Computed values

Formula; Symmetry; Functional; Energy of mixing from Rb2AsOF5 and K2AsOF5 in the I4mm structure [meV/atom]
KRbAsOF5; Imm2, orthorhombic; OFR2; 3.853